Simulation summary

crystal & space group & case & method & remark & result & observed \\
\hline
Fe2Cu6GeS8 & P-4m2 & - & MACE-MPA-0 (machine-learned potential) & not the ground state & bulk modulus 69 GPa & - \\
Pd5MnCd4 & P4/mmm & alternating spin-up and spin-down (001) planes & PBEsol & - & net moment 0.00 μB per atom & - \\
ZnCu3Te4 & P-43m & - & r²SCAN+rVV10 & - & density of states within about 0.2 eV of the Fermi level 0.549 states/eV per atom & - \\
Ta6W5Mo & Immm & - & optB86b-vdW & doubtful: it includes the strain energy of another functional's geometry & energy of formation -0.12 eV per atom & - \\
TiMo4STe9 & Cm & - & r²SCAN+rVV10 & - & mean distance from the Ti site to its first shell of neighbours 2.301 Å & - \\
MnNi6Al & P4/mmm & - & r²SCAN+SOC & - & density of states within about 0.2 eV of the Fermi level 0.568 states/eV per atom; largest spin moment on one atom 3.622 μB; largest orbital moment on one atom, in size 0.030 μB & - \\
R-Nb2O5 & C2/m & +1.5% biaxial strain in the (100) plane, other dimensions held & LDA & - & mean electron mass 0.72 electron masses & unstrained Nb2O5 (phase not stated): electron mass 3 m_e (density-of-states) \\
HgSrBaGe & F-43m & keeping the BaSrHgSn lattice & r2SCAN & - & Poisson's ratio (Hill average) 0.205; longitudinal speed of sound in a polycrystal 2.743 km/s; transverse speed of sound in a polycrystal 1.670 km/s; elastic Debye temperature 167.6 K & - \\